DFT results

Within r2SCAN meta-GGA, BaTiF$_6$ (barium hexafluorotitanate) (space group R$\bar{3}$) is found to have a volume of 14.1 Å³ per atom. Ta4Pt3Se6S8 (space group P-3) was studied in r2SCAN meta-GGA, where its volume equals 21.8 Å³ per atom. CsAg$_2$VSe$_3$S (space group Ama2) was studied in r2SCAN meta-GGA, where its volume equals 30.0 Å³ per atom. FeAuSe$_2$ (space group Pna2$_1$) was studied in r2SCAN meta-GGA, where its volume equals 23.7 Å³ per atom. NaLiCd$_2$Al$_2$F$_{12}$ (space group P312) was studied in r²SCAN+rVV10, where its volume equals 11.7 Å³ per atom. Mg$_6$HgH$_{12}$ (space group R$\bar{3}$) was studied in r2SCAN meta-GGA, where its volume equals 12.0 Å³ per atom. TbCu2Al (space group Fm-3m, #225) was studied in DFT (PBEsol), where its volume equals 16.2 Å³ per atom. Within r²SCAN+U, Sr$_5$V$_3$O$_{13}$ (space group P$\bar{6}$) (no spin) is found to have a volume of 15.6 Å³ per atom. Within r2SCAN meta-GGA, TaNbSi (space group Pnma) is found to have a volume of 16.3 Å³ per atom. Within r²SCAN+rVV10, CdZn$_3$P$_8$ (space group C2) is found to have a volume of 20.3 Å³ per atom. BaCaSb (space group I4/mmm) was studied in r²SCAN+rVV10, where its volume equals 37.3 Å³ per atom. TaSi3 (space group C222) was studied in r2SCAN meta-GGA, where its volume equals 14.5 Å³ per atom. RbZr$_{10}$O$_4$N$_8$ (space group P2$_1$/m) was studied in r2SCAN meta-GGA, where its volume equals 13.7 Å³ per atom. Within vdW-DF3-opt2, BaSbTe$_2$F (space group P4/nmm) is found to have a volume of 30.4 Å³ per atom. Within HSE06+D3, CdAl$_2$SeS$_3$ (space group Pnma) is found to have a volume of 22.8 Å³ per atom. MgBeTe$_2$ (space group Pmc2$_1$) was studied in r²SCAN+rVV10, where its volume equals 27.6 Å³ per atom.